Computed values

Calculations on an extra Ir atom in amorphous MgAl2O4 (charge +2, Fermi level at mid-gap, mean over cells' lowest sites) with r²SCAN+rVV10 on r²SCAN geometries (remark: not checked against measurements; a learned potential made the glass) yield a solution energy (against bulk Ir) of 5.01 eV and a solution energy (against a free Ir atom) of -2.57 eV.

Calculations on the etch step (*Si)SiF3 → *SiF + SiF2(g) (SiF2 leaving; once the site has reacted with 2 F2) on mono-F-terminated Si(111), one F per top-layer Si (in-plane supercell area: 1.15 nm2) with RPBE//r²SCAN+rVV10 (remark: r2SCAN+rVV10 missed its lab check on barriers; an adsorbed atom starts beneath the surface; the saddle may be that of another motion) yield a reverse barrier (from the adsorbed products) of 0.53 eV.